First-principles data

Sb53Te47 glass
functional: r2SCAN+rVV10
remark: a learned potential made the glass; its conductivities tend to be high
minimum thermal conductivity κ_min at 300 K from the Cahill model: 0.24 W/mK
high-T Cahill-Watson-Pohl minimum thermal conductivity: 0.24 W/mK
longitudinal wave velocity: 2.24 km s⁻¹
shear wave speed: 1.23 km s⁻¹

amorphous Ge23Sb23Se54
functional: r2SCAN+rVV10
remark: a learned potential made the glass; its conductivities tend to be high
minimum thermal conductivity κ_min at 300 K from the Cahill model: 0.29 W/mK
high-T Cahill-Watson-Pohl minimum thermal conductivity: 0.29 W/mK
longitudinal wave velocity: 2.39 km s⁻¹
shear wave speed: 1.30 km s⁻¹

SiO2-MgO glass (molar ratio 59:41)
functional: r2SCAN+rVV10
remark: a learned potential made the glass
minimum thermal conductivity κ_min at 300 K from the Cahill model: 1.2 W/mK
high-T Cahill-Watson-Pohl minimum thermal conductivity: 1.4 W/mK
longitudinal wave velocity: 6.47 km s⁻¹
shear wave speed: 3.63 km s⁻¹

SiO2-Nb2O5-ZrO2-TiO2 glass (molar ratio 68.2:17.6:8.2:5.9)
functional: r2SCAN+rVV10
remark: a learned potential made the glass
minimum thermal conductivity κ_min at 300 K from the Cahill model: 0.92 W/mK
high-T Cahill-Watson-Pohl minimum thermal conductivity: 1.0 W/mK
longitudinal wave velocity: 4.97 km s⁻¹
shear wave speed: 2.91 km s⁻¹